Computed values

binary-encounter-Bethe (BEB) theory on G0W0 levels//ωB97X-D3(BJ) run on gaseous GaCl(OiPr), name: chloro(isopropoxo)gallium (remark: this method missed its lab check) finished: maximum of the total ionization cross section σ_ion(E) for electron collisions = 16.7 Å²